crystal	space group	theory	remark	maximum zone-center phonon frequency (no LO-TO splitting) [cm⁻¹]
rhombohedral LiBaSrO6I	R3	r²SCAN	doubtful; without LO-TO splitting	717